methylated a-SiO2 (SiOCH model) with 2.8 Si-CH3 and 1.4 OH per nm², reaction O-[C3H9Si]* + Al(iBu)3 → O-Al(iBu)2* + [C3H9Si]iBu (Al(iBu)3 = triisobutylaluminium) at a full inhibitor layer of (dimethylamino)trimethylsilane (bound by SiMe3(NMe2) + H* → SiC3H9* + C2H7N; 0.7 per nm²), 1.45 nm² supercell, gas pressure 10 Pa / transition-state theory on ωB97M-V//r2SCAN+rVV10 (remark: not checked against measurements; one patch of a glass that a learned potential made; the slab may have a lower form; with estimated vibrations) / base-10 logarithm of the per-site net rate in s⁻¹ at 150 °C, assuming no competing reactions: -14.7 / base-10 logarithm of the per-site net rate in s⁻¹ at 250 °C, assuming no competing reactions: -12.6 / base-10 logarithm of the per-site net rate in s⁻¹ at 350 °C, assuming no competing reactions: -11.2
bare W(110) slab, reaction ZrCp(NMe2)3 → Zr(C5H5)(NMe2)2* + NMe2* (ZrCp(NMe2)3 = (cyclopentadienyl)tris(dimethylamido)zirconium) at a full inhibitor layer of (dimethylamino)trimethylsilane (bound by SiMe3(NMe2) → SiC5H14N* + ½ H2; 2.0 per nm²), 1.48 nm² supercell, gas pressure 10 Pa / transition-state theory on optB88-vdW//r2SCAN+rVV10 (remark: not checked against measurements; a product has no bond to the surface, and might desorb; an unconfirmed saddle; the inhibitors move aside, over an unknown barrier; the product can fall back, so it assumes a further step that takes 1 s; with estimated vibrations) / base-10 logarithm of the per-site net rate in s⁻¹ at 150 °C, assuming no competing reactions: -29.5 / base-10 logarithm of the per-site net rate in s⁻¹ at 250 °C, assuming no competing reactions: -25.2 / base-10 logarithm of the per-site net rate in s⁻¹ at 350 °C, assuming no competing reactions: -22.4
a-HfO2 with an OH site density of 6.7 sites/nm², reaction O-H* + Hf(NMe2)4 → O-Hf(NMe2)3* + HNMe2 (Hf(NMe2)4 = tetrakis(dimethylamido)hafnium) at a full inhibitor layer of butyltrihydroxysilane (bound by Si(nBu)(OH)3 + OH* → SiC4H11O3* + H2O; 4.2 per nm²), 1.19 nm² supercell, gas pressure 10 Pa / transition-state theory on rev-vdW-DF2//r2SCAN+rVV10 (remark: not checked against measurements; from a constrained structure, not a true saddle; one patch of a glass that a learned potential made; other bonds change too; the final products' energy is unknown; the reference layer relaxed to a lower form; with estimated vibrations) / base-10 logarithm of the per-site net rate in s⁻¹ at 150 °C, assuming no competing reactions: -70.4 / base-10 logarithm of the per-site net rate in s⁻¹ at 250 °C, assuming no competing reactions: -58.0 / base-10 logarithm of the per-site net rate in s⁻¹ at 350 °C, assuming no competing reactions: -49.5
bare TiN(100) slab, reaction MoO2Cl2 → MoO2Cl* + Cl* at a full inhibitor layer of benzaldehyde (bound by benzaldehyde → benzaldehyde*; 2.2 per nm²), 1.78 nm² supercell, gas pressure 10 Pa / transition-state theory on optB88-vdW//r2SCAN+rVV10 (remark: not checked against measurements; from a constrained structure, not a true saddle; its electronic state is in doubt; other bonds change too; the inhibitors move aside, over an unknown barrier; with estimated vibrations) / base-10 logarithm of the per-site net rate in s⁻¹ at 250 °C, assuming no competing reactions: 4.2 / base-10 logarithm of the per-site net rate in s⁻¹ at 400 °C, assuming no competing reactions: 4.2 / base-10 logarithm of the per-site net rate in s⁻¹ at 550 °C, assuming no competing reactions: 4.1
Si0.5Ge0.5(100) surface with each dimer's Si bearing OH and its Ge bearing H, on alternate sides of the dimer row, reaction Ge-H* + Ru(tmm)(CO)3 → Ge-Ru(CO)3(tmm·H)* (Ru(tmm)(CO)3 = tricarbonyl(trimethylenemethane)ruthenium), 1.22 nm² supercell, gas pressure 10 Pa / transition-state theory on HSE06-D3(BJ)//r2SCAN+rVV10 (remark: r2SCAN+rVV10 missed its lab check on sticking probabilities; one random arrangement of the alloy) / base-10 logarithm of the per-site net rate in s⁻¹ at 150 °C, assuming no competing reactions: -12.8 / base-10 logarithm of the per-site net rate in s⁻¹ at 250 °C, assuming no competing reactions: -10.6 / base-10 logarithm of the per-site net rate in s⁻¹ at 350 °C, assuming no competing reactions: -9.0 / base-10 logarithm of the per-site net rate in s⁻¹ at 450 °C, assuming no competing reactions: -8.0
Mo(110), with half a layer of O in threefold hollows (2×1), reaction Ru(tmm)(CO)3 → Ru(tmm)(CO)2* + CO* (Ru(tmm)(CO)3 = tricarbonyl(trimethylenemethane)ruthenium) at a full inhibitor layer of (dimethylamino)trimethylsilane (bound by SiMe3(NMe2) → SiC3H9* + C2H6N*; 1.1 per nm²), less one molecule per cell,, 1.82 nm² cell, gas at 10 Pa / transition-state theory on rev-vdW-DF2//r2SCAN+rVV10 (remark: not checked against measurements; the product can fall back, so it assumes a further step that takes 1 s; with estimated vibrations) / base-10 logarithm of the per-site net rate in s⁻¹ at 150 °C, assuming no competing reactions: -4.8 / base-10 logarithm of the per-site net rate in s⁻¹ at 250 °C, assuming no competing reactions: -6.8 / base-10 logarithm of the per-site net rate in s⁻¹ at 350 °C, assuming no competing reactions: -8.2
bare Cu(111), reaction [C2H3O2]* + HfCp2Me2 → Me* + [C2H3O2]Hf(C5H5)2Me* (HfCp2Me2 = bis(cyclopentadienyl)dimethylhafnium) at a full inhibitor layer of acetic acid (bound by AcOH → C2H3O2* + ½ H2; 6.7 per nm²), less one molecule per cell,, 1.48 nm² cell, gas at 10 Pa / transition-state theory on optB88-vdW//r2SCAN+rVV10 (remark: not checked against measurements; from a constrained structure, not a true saddle; the product can fall back, so it assumes a further step that takes 1 s; with estimated vibrations) / base-10 logarithm of the per-site net rate in s⁻¹ at 150 °C, assuming no competing reactions: -2.1 / base-10 logarithm of the per-site net rate in s⁻¹ at 250 °C, assuming no competing reactions: -2.1 / base-10 logarithm of the per-site net rate in s⁻¹ at 350 °C, assuming no competing reactions: -3.0
bare Ru(0001) slab, reaction Ru(acac)2(CO)2 → Ru(acac)(CO)2* + acac* (Ru(acac)2(CO)2 = bis(acetylacetonato)dicarbonylruthenium) at a full inhibitor layer of acetic acid (bound by AcOH → C2H3O2* + ½ H2; 7.6 per nm²), less one molecule per cell,, 1.57 nm² supercell, gas pressure 10 Pa / transition-state theory on optB88-vdW//r2SCAN+rVV10 (remark: not checked against measurements; a surface atom is drawn up, over an unknown barrier; from a constrained structure, not a true saddle; its electronic state is in doubt; the final products' energy is unknown; with estimated vibrations) / base-10 logarithm of the per-site net rate in s⁻¹ at 150 °C, assuming no competing reactions: -56.0 / base-10 logarithm of the per-site net rate in s⁻¹ at 250 °C, assuming no competing reactions: -46.0 / base-10 logarithm of the per-site net rate in s⁻¹ at 350 °C, assuming no competing reactions: -39.1
amorphous MoO3 with 4.1 OH per nm² (a model of molybdenum's native oxide), reaction [C5H4N]H* + MoO2Cl2 → [C5H4N]MoO2Cl* + HCl at a full inhibitor layer of pyridine (bound by pyridine → C5H4N* + H*; 2.0 per nm²), 1.46 nm² cell, gas at 10 Pa / transition-state theory on rev-vdW-DF2//r2SCAN+rVV10 (remark: not checked against measurements; a structure isn't fully relaxed; from a constrained structure, not a true saddle; its electronic state is in doubt; one patch of a glass that a learned potential made; with estimated vibrations) / base-10 logarithm of the per-site net rate in s⁻¹ at 250 °C, assuming no competing reactions: 1.2 / base-10 logarithm of the per-site net rate in s⁻¹ at 400 °C, assuming no competing reactions: 2.2 / base-10 logarithm of the per-site net rate in s⁻¹ at 550 °C, assuming no competing reactions: 1.8
Si(100)-(2×1), with one H on each dimer atom, carrying the product of Ru(chd)(CO)3 → Ru(chd)(CO)2* + CO, reaction RuH(chd)(CO)2* + H2 → RuH(chd)(CO)(H2)* + CO, 1.18 nm² cell, gas at 10 Pa / transition-state theory on r2SCAN+rVV10 (remark: not checked against measurements; an unconfirmed saddle; other bonds change too; the saddle may be that of another motion; with estimated vibrations) / base-10 logarithm of the per-site net rate in s⁻¹ at 150 °C, assuming no competing reactions: -19.7 / base-10 logarithm of the per-site net rate in s⁻¹ at 250 °C, assuming no competing reactions: -15.5 / base-10 logarithm of the per-site net rate in s⁻¹ at 350 °C, assuming no competing reactions: -12.6 / base-10 logarithm of the per-site net rate in s⁻¹ at 450 °C, assuming no competing reactions: -10.5
bare Pt(111) slab, reaction C5H7O2* + H2 → Hacac + H* at a full inhibitor layer of acetylacetone (enol) (bound by Hacac → C5H7O2* + ½ H2; 2.4 per nm²), 1.67 nm² supercell, gas pressure 10 Pa / transition-state theory on r2SCAN+rVV10 (remark: this method missed its lab check on layers' densities and losses; the loss may only thin the layer; the saddle may be that of another motion) / base-10 logarithm of the per-site net rate in s⁻¹ at 150 °C, assuming no competing reactions: -0.5 / base-10 logarithm of the per-site net rate in s⁻¹ at 250 °C, assuming no competing reactions: 0.3 / base-10 logarithm of the per-site net rate in s⁻¹ at 350 °C, assuming no competing reactions: 0.8 / base-10 logarithm of the per-site net rate in s⁻¹ at 450 °C, assuming no competing reactions: 1.2
bare NiSi(010), in the setting Pnma, whose b is the shortest axis, reaction RuCp2 → C10H9Ru* + H* (by C-H scission; RuCp2 = bis(cyclopentadienyl)ruthenium), 1.13 nm² cell, gas at 10 Pa / transition-state theory on optB88-vdW//r2SCAN+rVV10 (remark: r2SCAN+rVV10 missed its lab check on sticking probabilities; a higher saddle may lie on the way; assumes that the H is carried off; crowded by its periodic images; the adsorbed molecule has a nearly broken bond; the slab has a lower form; with estimated vibrations) / base-10 logarithm of the per-site net rate in s⁻¹ at 150 °C, assuming no competing reactions: -3.6 / base-10 logarithm of the per-site net rate in s⁻¹ at 250 °C, assuming no competing reactions: -0.6 / base-10 logarithm of the per-site net rate in s⁻¹ at 350 °C, assuming no competing reactions: 1.5 / base-10 logarithm of the per-site net rate in s⁻¹ at 450 °C, assuming no competing reactions: 2.9